* InGaZnO₄ (amorphous), In atom (bonded to 5 O; 2.64 Å from the defect) at an O vacancy holding two H (charge 0; as one H on metal and a hydroxyl; the missing O was bonded to 3 In; nearest metals In at 2.0 Å, In at 2.2 Å, In at 2.3 Å, Zn at 3.0 Å and In at 3.2 Å): HSE06 on r2SCAN geometries (remark: such values missed their lab check, which had only other elements; a learned potential made the glass; includes a lasting rearrangement of the glass) ¹¹⁵In NMR quadrupolar coupling parameter C_Q -217 MHz
* hydroxylated α-phase Al₂O₃(0001) at 15.3 bridging OH per nm², reaction O-H* + Sn(OMe)4 → O-Sn(OMe)3* + MeOH (first ligand exchange), slab area 1.37 nm² per cell: HSE06-D3(BJ)//r2SCAN+rVV10 vacuum-referenced LUMO level of the slab after the step and desorption of any gaseous product -0.92 eV
* the reaction HCHO* → CH2* + O* on Ru(0001) precovered with 9.8 CO per nm², 1.02 nm² cell: RPBE//rev-vdW-DF2 forward activation barrier from the adsorbed reactant 1.33 eV, ETS − E(separately adsorbed products) 1.80 eV, difference in gas-referenced transition-state energy between the covered and clean surfaces (covered − clean) 0.97 eV
* pristine Mo(110) slab, band of the rock of CH3 bonded to In and Mo (mixed with the Mo-C stretch of CH3 bonded to In and Mo; the lower in wavenumber of 2 such; one mode per cell) at the reacting site after the step InMe3 → InMe2* + Me*, supercell cross-section 1.1 nm²: r2SCAN+rVV10 (remark: not checked against measurements; the product may have lower forms) IR intensity per cell from the dynamic dipole normal to the surface 0.2 km/mol
* pseudomorphic Al0.25Ga0.75N on GaN(0001), N atom (bonded to 3 Ga at 1.91 to 1.97 Å and 1 Al at 1.93 Å; 2.3 Å from the defect's centre; 1.6 Å into the Al0.25Ga0.75N from the interface at the N face (000-1) of GaN) at interstitial H (charge -1; 0.3 Å into the Al0.25Ga0.75N from the interface at the N face (000-1) of GaN) in a stack: hybrid DFT (HSE06) (remark: one small model of the interface; the alloy is an ordered stand-in) N IAO charge (ground state) -0.92 e
* Y-doped polar orthorhombic Hf₀.₅Zr₀.₅O₂ (Pca2₁) with Y on 12.5% of cation sites and charge-compensating vacancies on 3.12% of O sites, in-plane lattice fixed to the polar phase's (111) plane at +2% biaxial strain, most stable orientation of this phase, one Hf₁₄Zr₁₄Y₄O₆₂ special quasirandom structure: r2SCAN+rVV10 (remark: the best-oriented polar phase is strongly distorted) volume per cation 34.79 Å^3, σ∥ (mean in-plane stress, tensile positive) 5.3 GPa
* F on S's site in free-standing monolayer GeS (puckered): r2SCAN+rVV10 + SOC (remark: such values missed their lab check) ε(0/+1) − Ev 0.77 eV, donor ionization energy (0/+1) 1.19 eV, vacuum-aligned ε(+1/0) -4.57 eV
* tetragonal P42/nmc phase of ZrO₂ with selenium on 1.56% of the anion sites, Zr₃₂O₆₃Se cell at its equilibrium lattice parameters: HSE06 on r2SCAN+rVV10 geometries (remark: not checked against measurements) computed band gap (counting any defect levels) 4.52 eV
* t-phase Hf₀.₅Zr₀.₅O₂ (space group P42/nmc) with 6.25 cation% Ba and 6.25 cation% W, σ = 0, single SQS configuration, Hf₁₄Zr₁₄Ba₂W₂O₆₄: DFT (PBEsol) (remark: not checked against measurements; the tetragonal cell is distorted, and is tetragonal only on average) direction-averaged optical permittivity 5.40
* SiCHCH2 adsorbed on Al/Cu-terminated θ-CuAl2(101): rev-vdW-DF2 total net Bader charge summed over the adsorbate atoms -2.20 e, work-function difference between the surface with and without the adsorbate, one adsorbate per 1.41 nm² -0.22 eV, highest harmonic wavenumber of the adsorbate 2927 cm⁻¹
* wurtzite AlN [P6₃mc], substitutional Zn impurity at the Al site complexed with a substitutional Zn impurity at the Al site (ZnAl–ZnAl), lowest-energy configuration for each charge state: DD-r2SCAN (remark: the spin is unsure; not checked against measurements) lowest principal value of the elastic dipole tensor for q = +1, EF = E_VBM (positive = expansive) 6.0 eV, middle of the three eigenvalues of the elastic dipole P, charge state q = +1, Fermi level pinned at the VBM, P > 0 for expansion 12.7 eV, largest elastic dipole eigenvalue at charge +1, Fermi energy at the valence-band maximum (positive if the lattice expands) 15.0 eV
* Si-Si bond oxidation by H₂SO₅ in water (silicon cluster model Si(SiH₃)₂F-SiH₃), stepwise oxidation by 1 molar preassociated etchant with 3 added explicit waters: B3LYP-D4/C-PCM (remark: this method missed its lab check) rise in G at 25 °C evaluated between the same two points as the ωB97M-V barrier 94.9 kJ mol⁻¹
* wurtzite GaN, substitutional Sc impurity at the Ga site complexed with a vacant Ga site (ScGa–VGa), charge -1, spin 1, about Cs symmetry, nucleus: Ga with 4 N at 1.88 to 1.97 Å, 3.85 Å from the atom with the most spin: hybrid DFT (HSE06) (remark: the isotropic part lacks core polarization) A_iso(⁶⁹Ga) -4.57 MHz, Ga-69 dipolar hyperfine constant A_dip (A∥ = A_iso + 2A_dip) 0.20 MHz
* *CH₃CHCHC → *CH₂CHCHC + *H over Pt(111): rev-vdW-DF2 (remark: not checked against measurements) ΔE_rxn (species adsorbed separately) -0.05 eV
* O_i in a-Ga-Zn-O (Ga:Zn = 1:2), at a site where it rests at charge 0 as a peroxide ion, with O bonded to Zn at 1.97 Å, Zn at 2.04 Å, Zn at 2.20 Å, and O bonded to Zn at 2.01 Å, Ga at 2.20 Å, Zn at 2.50 Å, Fermi level at the conduction band minimum, against ½O2: DD-PBE0 (remark: a learned potential made the glass; not checked against measurements, and a related check on crystals missed; one site in one model) ΔEf (charge -2) -2.86 eV
* bilayer of GaSe-type Ga2SSe (S-Ga-Ga-Se from the bottom) on ZrS2 in AbC AccA stacking, sites labeled bottom to top, uppercase for anions and lowercase for cations, strained to the same lattice parameter: r2SCAN+rVV10 (remark: not checked against measurements) perpendicular distance between facing atomic planes of neighbouring layers 3.089 Å, potential step (top vacuum minus bottom vacuum) 244.3 mV, rigid-layer shear mode frequency 17.1 cm⁻¹, interlayer breathing mode of rigid layers 34.1 cm⁻¹, interlayer electron transfer (bottom to top) -1.16 ×10¹² cm⁻²
* MeOH adsorbed on bare zinc-blende ZnS(110), coverage 0.82 per nm², intact: r2SCAN+rVV10 (remark: this method missed its lab check) electronic adsorption energy ΔE_ads, exothermic negative -1.03 eV
* (V_N + O) near the interface of GaN(11̄00) with overlying SiO₂, 0.5 Å deep in GaN, measured from interface 1: DFT (r2SCAN) (remark: one site in one model; includes a wider rearrangement of the stack; not checked against measurements) ΔE(passivation) with O₂ molecules as the source or sink of atoms, for εF at midgap in GaN (negative values exothermic) -4.79 eV, passivation reaction energy (negative if exothermic) from H2O, releasing H2 (Fermi level at mid-gap of GaN) -2.31 eV
* Ge-O bond breaking by acid hydrolysis (H₃O⁺, aqueous) in the Ge(SiH₃)₃-OH cluster model of SiGe, 3 extra explicit H2O, [etchant] = 1 M, associative pathway: ωB97M-V/C-PCM//B3LYP-D4 (remark: this method missed its lab check; the change with temperature is unreliable) log10 of the reaction rate per bond in 1/s from the Eyring equation at 80 °C with 1 M etchant 6.2, log10 of the reaction rate per bond in 1/s from the Eyring equation at 160 °C with 1 M etchant 5.7
* HfZrO₄ [Cmmm], substitutional Ag impurity at the Hf site (AgHf), each chemical potential set to the energy per atom of the pure element: hybrid DFT (HSE06) (remark: a hybrid suits this metal reservoir poorly; not checked against measurements) defect formation energy E^f for a mid-gap Fermi level 10.86 eV, preferred defect charge q with the electron chemical potential at mid-gap -3 e, defect formation energy of the +1 charge state for EF at the valence band edge 12.99 eV, defect formation energy of the 0 charge state for EF at the valence band edge 13.74 eV, defect formation energy of the -1 charge state for EF at the valence band edge 14.69 eV, defect formation energy of the -2 charge state for EF at the valence band edge 16.34 eV
* hydrogen interstitial in a-SnO₂, average over sites: HISS (remark: a learned potential made the glass; not checked against measurements; only 6 of 18 sites gave a value; in r2SCAN it would probably ionise first at some sites) lowest barrier for a single H hop between metal atoms, charge state -1 0.89 eV
* ferroelectric orthorhombic HfO₂, substitutional N impurity at the O site (NO), C1-symmetric defect at the 3-fold O site, q = +2: RPBE at r2SCAN's lattice d(N–O) at the defect 1.414 Å
* splitting of the Si–Si bond of the SiGe model cluster SiF₃-Si(SiH₃)₂GeH₃ on reaction with the F⁻ anion under aqueous conditions, 3 extra explicit H2O, [etchant] = 1 M, associative pathway: PBE0-D3(BJ)/SMD//B3LYP-D4 (remark: this method missed its lab check; the vibrations don't confirm a saddle) free energy of the third TS referenced to infinitely separated reactants (Si–Si breaks) at 25 °C 25.8 kJ mol⁻¹
* Ba-site co-substituted BaZrO₃ perovskite (1 Bi + 1 Na, 8-f.u. cell), lowest-energy configuration found, zero stress, space group Pm, pseudocubic axes a ≤ b ≤ c, single-domain response at 0 K and constant strain: DFT (PBEsol) (remark: not checked against measurements; the cell is polar, so this may be a frozen ferroelectric's response; its force constants are noisier than usual) induced polarization along b at 1 MV/cm for the field polarity with the larger response 5.52 μC cm⁻², energy storage density at 1 MV/cm along b, in the softer direction 2.75 J/cm³
* (100) ScF₃ at the fivefold site, reaction Sc* + 3 F* + 3 Hacnac(g) → Sc vacancy + Sc(acnac)3(g) + 3 HF(g) (acnac = 4-iminopent-2-en-2-olate) at a top Sc atom (originally bonded to 5 F), 1.62 nm^2 surface supercell: r2SCAN+rVV10 (remark: this method missed its lab check on which materials etch; includes a rearrangement of the surface; the vacancy's form may be peculiar to r2SCAN+rVV10) energy change of the overall reaction per etched atom 5.07 eV
* bilayer of GaSe-type Ga2SeTe (Te-Ga-Ga-Se from the bottom) on SnSe2 in AbC AccA stacking, sites labeled bottom to top, uppercase for anions and lowercase for cations, strained to the same lattice parameter: HSE06 on r2SCAN+rVV10 geometries (remark: not checked against measurements) computed band gap 0.39 eV
* interstitial O near the a-Al₂O₃/a-InGa₃Zn₂O₈ interface, 2.2 Å into the amorphous InGa3Zn2O8 from interface 1, bonded to 1 Al + 1 In + 1 Zn at charge +2, bonded to 2 Al + 1 Ga + 1 Zn at charge -2, Fermi level at the VBM of amorphous InGa3Zn2O8, against O2 molecules: HISS (remark: one site in one model; the defect moves or rebonds away from this site; not checked against measurements) ΔEf, charge state +1 -1.19 eV
* precursor complex in the gas-phase ligand metathesis of RuF₅ with Al(C₂H₅)₃ giving Ru(C₂H₅)F₄ and Al(C₂H₅)₂F, quartet state: r2SCAN-D4//ωB97X-D3(BJ) (remark: not checked against measurements) enthalpy relative to the separated reactants at 298 K -227.6 kJ mol⁻¹
* interfacial Ge dangling bond (Si₂Ge back-bonds) at SiO₂ on unstrained Si₀.₅Ge₀.₅(001), 0.5 Å into the Si0.5Ge0.5 from interface 2, total charge 0, reaction: Ge-H + H′2 → Ge-H′ + HH′: r2SCAN + transition-state theory with a kT/h prefactor (remark: one path at one site in one model; the same calculation in HSE06 missed its lab check) lg(kf/s⁻¹), ZPE-corrected, at 125 °C -14.3, lg(kf/s⁻¹), ZPE-corrected, at 400 °C -2.9, log10 kr (s⁻¹, ZPE-corrected, T = 125 °C) -14.3, log10 kr (s⁻¹, ZPE-corrected, T = 400 °C) -2.9
* amorphous In-Zn mixed oxide with a molar In-to-Zn ratio of 1:2, In atom (bonded to 5 O; 2.75 Å from the defect) at interstitial H (charge +1; as a hydroxyl; nearest metals Zn at 2.4 Å, Zn at 2.5 Å, Zn at 2.6 Å, In at 2.7 Å and Zn at 3.0 Å): DFT (r2SCAN) (remark: such values missed their lab check, which had only other elements; a learned potential made the glass) ¹¹⁵In NMR quadrupolar coupling parameter C_Q 178 MHz, quadrupolar asymmetry parameter ηQ 0.66
* α-cristobalite SiO₂(101) slab with 4.9 single Si–OH groups per square nanometer of surface, reaction O-GeI3* + H → O-GeI2* + HI (ligand's removal by a hydrogen atom; following O-H* + GeI4 → O-GeI3* + HI; the grafted Ge is bonded to one O of the surface), slab area 1.63 nm² per cell: r2SCAN+rVV10 (remark: not checked against measurements) reaction energy after byproduct desorption, relative to the separated reactants -0.66 eV, reaction energy from isolated reactants to adsorbed products (before desorption) -1.03 eV, energy required to desorb the gaseous product 0.36 eV
* aqueous-phase scission of the scandium–oxygen bond in Sc(OH)F(H₂O)-OSc(OH)₂(H₂O) (a molecular model for Sc₂O₃) by HF, pathway with the entering group first bound to the metal, at 1 M etchant with 3 more explicit waters: ωB97M-V/SMD//B3LYP-D4 (remark: this method missed its lab check; the change with temperature is unreliable; the metal has fewer neighbors than in many solids, so may react far more easily than its film; the metal may hold too few waters; ωB97M-V's barriers on metals are below measured ones; forms with a further bridge, which can be much lower, were left out) largest free energy barrier at 80 °C measured from the reactants or any preceding minimum 52.3 kJ mol⁻¹, log10 of the reaction rate per bond in 1/s from the Eyring equation at 80 °C with 1 M etchant 5.1